According to HSE06 on r2SCAN geometries, an In atom (bonded to 6 O; 2.63 Å from the defect) at interstitial H (charge +1; as a hydroxyl; nearest metals Zn at 2.5 Å, Zn at 2.5 Å, In at 2.6 Å, In at 2.8 Å and In at 3.1 Å) in a-InGaZnO4 (remark: such values missed their lab check, which had only other elements; a learned potential made the glass; includes a lasting rearrangement of the glass) has a C_Q(¹¹⁵In) of 281 MHz.